Task: estimate the r²SCAN+rVV10 result for Cu2ZnO3 (F222).
Answer: net magnetic moment 0.0 μB/atom

Task: estimate the r²SCAN result for CdSiN2 (I-42d).
Answer: calculated band gap 2.2 eV

Q: What does GGA-PBE give for C15 PuMn2?
A: The formation energy is 0.1 eV/atom.

As measured, LaMnO3 (perovskite, Pnma) has an ordered moment of 3.9 μB (for Mn).
Task: estimate the r²SCAN result for cubic perovskite lanthanum manganese oxide.
Answer: largest atomic moment 3.33 μB, magnetisation 0.79 T, size of the spin polarisation at Fermi level 100 % and lead of parallel spins over the best other order 27 meV per magnetic atom

Q: What does r²SCAN+rVV10 give for Pb2HgF6 (I4/mmm, tetragonal)?
A: The formation energy is -2.3 eV/atom.

Q: What does r²SCAN give for HoNiC2 (Amm2)?
A: The shear modulus is 108.3 GPa and the Young's modulus is 269 GPa.

Q: What does r²SCAN give for La9P (P-31m, trigonal) (ISPIN = 1)?
A: The formation energy is -0.2 eV/atom.

Task: estimate the r²SCAN+U result for Ba2FeCrO8 (I-4).
Answer: density 4.54 g/cm³ and energy above competing phases 96 meV/atom

Q: What does HSE give for SnSi4Se2S4 (I-4m2)?
A: The calculated band gap is 2.8 eV.

Task: estimate the r²SCAN result for W2IrB6 (Cmcm, orthorhombic).
Answer: formation energy -0.3 eV/atom

Task: estimate the GGA-PBE result for half-Heusler ZrCoSb.
Answer: density 7.97 g/cm³, energy above competing phases -247 meV/atom and cohesive energy 5.39 eV/atom

Q: What does r²SCAN give for RbAg2As (I4_1/amd, tetragonal)?
A: The volume is 33 Å³/atom.

Q: What does the learned potential PET-OMATPES, at its own relaxed structure and not DFT's give for Na3Ni2O5 (C2/m)?
A: The volume in a learned potential, at its own relaxed structure is 9.98 Å³ per atom, the formation energy in a learned potential, at its own relaxed structures is -1.356 eV per atom and the energy above rivals in a learned potential, at its own relaxed structures is 40 meV per atom.

Q: What does r²SCAN give for CsTl4F5 (P2_1/m, monoclinic)?
A: The calculated band gap is 3.6 eV.

Task: estimate the r²SCAN result for Na2CdS2 (C2/m, monoclinic).
Answer: net magnetic moment 0.0 μB/atom

Task: estimate the r²SCAN result for YRhPdP2 (I-4m2).
Answer: formation energy -1.1 eV/atom